Simulation summary

At the TASK level, an O vacancy next to 2 substitutional N on 2 neighboring O sites, near the interface of amorphous HfO2 on amorphous In2O3 (in the amorphous HfO2, 2.0 Å away from interface 1) (remark: one site in one model; shallow levels aren't counted; a nearby site is lower; a lower state of another sort isn't counted; includes a wider rearrangement of the stack) shows a most stable defect charge state with the Fermi energy at the amorphous In2O3 valence-band edge of 4 e and a stable charge q with the Fermi energy at the amorphous In2O3 conduction-band edge of 0.00 e.